Computed values

Calculations on β-CsCl (001) (10.3 Å film) with GGA-PBEsol yield an EA of 1.10 eV.